crystal; space group; system; theory; result
YB3O6; Ibam; -1.2% biaxial strain in the (100) plane; DFT (PBEsol); electron effective mass m* 0.84 m₀
GaNbO2Se2; Cmmm; -; DFT (PBEsol); atomic volume 16.2 Å3/atom
YGa5N6; P-3m1; -; PET-OMAD-S (machine-learned potential); formation energy per atom -0.38 eV per atom
Si3Sb4; P6_3/m; +3% [1-100] uniaxial strain; DFT (PBEsol); "c-axis length 4.305 Å; mass per unit volume 4.260 g/cm³; mean NN distance 2.627 Å; minimum first-shell distance around Si 2.608 Å; distance from Si to its farthest first-shell neighbor 2.677 Å; mean strain normal to the load axis -0.862 %"
Cs3V2F9; P6_3/mmc; -; PBE+U; atomic volume 20.0 Å3/atom
AlBN2; R3m; biaxial ε∥ = +1%, (0001) plane; SevenNet-l3i5 (machine-learned potential); atomic volume 8.5 Å3/atom
Cr3V2O8; P21; -; r2SCAN meta-GGA; largest on-site spin moment 2.970 Bohr magnetons
BiSbTe2; P3m1; -3.6% biaxial strain in the (0001) plane; PBE+D3(BJ); lowest q = 0 optical phonon frequency ν_opt (minus sign if imaginary) 20.35 cm^-1
PtZn2; Fm-3m; -; DFT (PBE); "single-crystal elastic constant C44 14.62 GPa; Voigt-Reuss-Hill Poisson ratio ν_VRH 0.442; aggregate compressional wave velocity VP 3.457 km/s; transverse elastic wave velocity in the polycrystal 1.112 km/s; Debye temperature derived from elastic moduli 144.4 K"
ZrMoN2; P-3m1; -; DFT-LDA; formation energy per atom -1.31 eV per atom
PbSiN2; R3m; -; rSCAN; hole conductivity effective mass (directional harmonic mean) 0.550 m₀
PtCuAl4; P4/mmm; at 6 GPa; PET-MAD-S 1.6 (machine-learned potential); atomic volume 15.9 Å3/atom